Calculations on Li2CrF6 (space group P42/mnm) with r²SCAN+U yield a ΔEf of -2.95 eV per atom.

Calculations on Hg2MoO4 (space group I222) with r²SCAN+D4 yield an average volume per atom of 18.1 Å^3/atom.

Calculations on NaH2SI (space group Pmma) with the Bethe-Salpeter equation (on r²SCAN's bands) yield a total oscillator strength of the first bright excitonic transition of 8.33 per nm³, a singlet–triplet energy gap ΔEST of 548.9 meV, a Bethe-Salpeter binding energy Eb of the first singlet exciton of 1.570 eV and an energy of the first bright exciton relative to the lowest singlet exciton of 724 meV.

Calculations on PbYLi (space group F-43m) with r2SCAN meta-GGA yield a theoretical density of 6.91 g/cm^3, a decomposition energy ΔEd (compound minus competing phases) of 212 meV per atom, an energy of cohesion of 3.31 eV per atom and a N(EF) of 0.12 per eV per atom.

With r2SCAN meta-GGA, we obtain for Co2ScB2C (space group I4/mmm) a theoretical density of 5.46 g/cm^3, a decomposition energy ΔEd (compound minus competing phases) of 52 meV per atom, an energy of cohesion of 6.00 eV per atom and a N(EF) of 0.34 per eV per atom.

Calculations on Cu2RbS2 (space group Pnnm) with r2SCAN meta-GGA yield a lowest principal plasma energy of 0.31 eV, an integrated solar absorptance A_sol of an optically flat surface of 67 % and an ωp,mid/ωp,max (principal values) of 0.74.

Calculations on PbUO4 (space group R-3m) with r²SCAN+rVV10 yield an εs of 35.9.

With r²SCAN+rVV10, we obtain for Ga2CdTe2Cl4 (space group P2/m) an εs of 9.4.

With GGA-PBEsol, we obtain for Hf2CP (space group P63/mmc) an average volume per atom of 14.8 Å^3/atom.

Calculations on Bi4Pt3La3 (space group I-43d) with r²SCAN+rVV10 yield an average volume per atom of 26.3 Å^3/atom.

Calculations on Ti3Sr2Ba2GeO12 (space group Pn-3m) with r2SCAN meta-GGA yield a theoretical bandgap energy of 2.60 eV.

Calculations on In2AgNiMgLa (space group Cmcm) with r2SCAN meta-GGA yield a ΔEf of -0.31 eV per atom.

With r2SCAN meta-GGA, we obtain for ZnTc3Hf3Ge2 (space group P-62m) a theoretical bandgap energy of 0.00 eV.

With GGA-PBEsol, we obtain for In2PtBa (space group Cmcm) an ω_log of 8.5 meV and a λ × mean-squared phonon energy of 36 meV².

With phonons alone in r²SCAN, at 300 K, we obtain for BeNb2BP (space group P-6m2) an electron mean free path λ at 300 K (r2SCAN) of 10.4 nm.

Calculations on cubic CoGe with r²SCAN, from the Fermi surface yield a ⟨ωp⟩ of 0.95 eV.